Simulation summary

At the DFT (PBE) level, the (010) surface of TiMo (Cmmm) (11.7 Å film) shows a D(EF) of 1.170 states/eV per atom.

According to RPBE, titanium disilicide (Immm, no. 71) has a D(EF) of 0.463 states/eV per atom and a ⟨vF⟩ of 6.117 10⁵ m/s.

According to PBE+D3(BJ), a free-standing 2D crystal of Se₄SnTi (P2/m, no. 10) (N = 2 layers) (remark: doubtful) has a D(EF) of 0.218 states/eV per atom.

At the revPBE+D3(BJ) level, a (001)-oriented BaGe₂Sn surface (Cmcm, no. 63) (5.2 Å thick layer) (remark: doubtful) shows a D(EF) of 0.596 states/eV per atom.

According to r2SCAN meta-GGA, AlBP₂ (Cm, no. 8) has a D(EF) of 0.131 states/eV per atom.

According to DFT (PBEsol), a (110)-oriented La₃PTe₂ surface (I4/mmm, no. 139) (9.5 Å thick layer) (remark: doubtful) has a D(EF) of 0.373 states/eV per atom.

At the r2SCAN meta-GGA level, a thin (010)-oriented layer of Si₂TaTi (thickness: approx. 10 Å, indexing: ordered cell, substitution: V for outermost Ta) shows a D(EF) of 0.333 states/eV per atom, a spin polarization around the Fermi energy of -10.85 % and a largest single-site spin moment (m_max) of 1.976 Bohr magnetons.

At the DFT (PBE) level, a (100)-oriented Al₂GaPtRu₂ surface (Cmmm, no. 65) (4.2 Å thick layer) (remark: doubtful) shows a D(EF) of 0.967 states/eV per atom.

At the DFT (PBEsol) level, a (001)-oriented r-Al₂Ti surface (18.1 Å thick layer) shows a D(EF) of 0.377 states/eV per atom.

At the PW91 level, a (110)-oriented ordered MnGa₀.₅Al₀.₅ surface (Pmmm, no. 47) (13.0 Å thick layer) (remark: doubtful) shows a D(EF) of 0.636 states/eV per atom and a spin polarization around the Fermi energy of -46.56 %.

According to RPBE, NbS₄Ti (Cmmm, no. 65) has a D(EF) of 0.512 states/eV per atom.

At the DFT-LDA level, yttrium monochloride (R3̄m, no. 166) shows a D(EF) of 1.998 states/eV per atom and a ⟨vF⟩ of 0.954 10⁵ m/s.